Computed values

GdO$_8$V$_2$Y (space group No. 119), Gd-155 Mossbauer data
functional: r²SCAN
isomer shift δ at the Gd site referred to a source embedded in SmPd$_3$: 0.59 mm/s
quadrupole coupling eQV_zz at the Gd site: 3.36 mm/s
principal EFG component V$_{zz}$ at the Gd site: 7.63 ×10²¹ V/m²
asymmetry parameter of the electric field gradient at Gd: 0.00

Cl$_6$Cs$_3$InK$_2$ (space group No. 12)
functional: HSE06
calculated smallest direct gap: 4.29 eV
calculated band gap including spin-orbit coupling: 4.08 eV

ErPN$_{2}$ (space group P2$_{1}$/m)
functional: r²SCAN
conduction-band effective mass along b: 0.12 m0
effective mass m$_n$* for electrons 11° away from the a axis: 0.95 m0
effective electron mass at 11° to the ab-plane normal: 2.9 m0

Cr$_3$CuPd$_{12}$ (space group No. 123)
functional: r²SCAN
remark: metallic, and in good metals electrons carry most of the heat
ratio of bulk modulus to shear modulus: 3.10
longitudinal wave speed c$_L$: 4.78 km s⁻¹
transverse acoustic velocity: 2.27 km s⁻¹
average speed of sound: 2.56 km s⁻¹
T$_D$: 311 K
minimum phonon thermal conductivity: 0.87 W/m-K

Ni2CuAl (space group I4/mmm)
functional: r²SCAN
cell volume per atom: 11 Å³ per atom

Cs$_3$LiO$_{16}$Ti$_7$ (space group No. 1)
functional: r²SCAN
energy separation ΔE to the next valence band: 0.15 eV

F$_5$MgU (space group No. 15)
functional: HSE06
calculated smallest direct gap: 2.57 eV

B$_{18}$CSi$_4$Y (space group No. 12)
functional: r²SCAN
n-type DOS effective mass: 0.83 m0
300 K effective density of conduction-band states N$_C$: 1.9e+19 cm^-3
energy of the next conduction band above the lowest one: 0.00 eV
hole eff. mass: 0.90 m0
hole DOS effective mass: 3.1 m0
effective density of states in the valence band at 300 K: 1.4e+20 cm^-3

DyRhZn (space group No. 62)
functional: r²SCAN
free-carrier plasma frequency: 3.97 eV
rms electron group velocity at E$_F$: 4.97 ×10⁵ m/s
bulk resistivity × electron mean free path: 16.7 ×10⁻¹⁶ Ω m²
plasma frequency along the direction where it is lowest: 3.03 eV
maximum plasma energy ħω_p: 4.57 eV
resistivity–mean free path product along the best axis: 12.0 ×10⁻¹⁶ Ω m²

Bi$_2$K$_2$S$_6$Sn (space group No. 12)
functional: r²SCAN shifted to the HSE06 gap with spin–orbit coupling
RI (long-wavelength limit): 2.68
ε$_∞$: 7.19
589 nm refractive index: 3.12
optical anisotropy Δn in the long-wavelength limit: 0.346
birefringence at 589 nm: 0.604
E$_{onset}$ (direct absorption, α = 1/μm): 2.19 eV

Co$_2$In$_5$Zn (space group No. 84)
functional: r²SCAN
magnetic moment per atom: 0.1 Bohr magnetons per atom

FeKO$_8$S$_2$ (space group No. 147)
functional: r²SCAN+U
magnetic moment per atom: 0.0 Bohr magnetons per atom

BeF$_4$Sr (space group No. 14)
functional: r²SCAN shifted to the HSE06 gap
E$_{onset}$ (direct absorption, α = 1/μm): 10.14 eV
calculated E$_{onset}$ − E$_g$: 0.15 eV
E$_{onset}$ (direct absorption, α = 10/μm): 10.82 eV
direct-transition absorption coefficient α(589 nm): 0.00 per μm
ideal solar cell efficiency for a 0.5 μm thick absorber with direct absorption only: 0.0 %

HfRh$_2$Zr (space group No. 38)
functional: r²SCAN
Hf-5d N(E$_F$) per eV per Hf atom: 0.68
Zr-4d N(E$_F$) per eV per Zr atom: 0.76
Rh-4d N(E$_F$) per eV per Rh atom: 0.25

BaNiRu$_{2}$O$_{8}$ (space group C2/m)
functional: r²SCAN+U
maximum spin moment within an atomic sphere: 1.58 μ_B

AuMnTi$_2$ (space group No. 123)
functional: r²SCAN
small-sphere absorption in water over the 400–700 nm range: 17 μm²/μm³
small-sphere absorption in water over the 700–1350 nm range: 5.2 μm²/μm³